PbCdSTe [No. 160] / DFT-PBEsol / calculated lowest direct band-gap energy E$_{dir}$: 0.439 eV
ScInPbCl$_6$ [No. 149] / DFT-PBEsol / calculated lowest direct band-gap energy E$_{dir}$: 2.853 eV
ordered Ca$_{0.5}$Sr$_{0.5}$TiO$_3$ [No. 121], at 4 GPa / DFT-HSE06 / calculated lowest direct band-gap energy E$_{dir}$: 3.742 eV
Li2O [Pnma], -1.5% uniaxial strain along [001] / mBJ / calculated lowest direct band-gap energy E$_{dir}$: 8.194 eV
Cs2AlGaC4O12 [P-1] / DFT-HSE06 / calculated lowest direct band-gap energy E$_{dir}$: 6.123 eV
ScInN2 [P3m1], -3.6% uniaxial strain along [0001], other dimensions held / DFT-r2SCAN / calculated lowest direct band-gap energy E$_{dir}$: 1.264 eV
ordered MgSn$_{0.5}$Si$_{0.5}$N$_2$ [No. 121] / DFT-HSE06 / calculated lowest direct band-gap energy E$_{dir}$: 3.264 eV / directional harmonic mean hole mass ⟨1/m$_h$*⟩⁻¹: 1.319 m_e
ordered AgAl$_{0.25}$Ga$_{0.75}$S$_2$ [No. 5] / SCAN / calculated lowest direct band-gap energy E$_{dir}$: 1.667 eV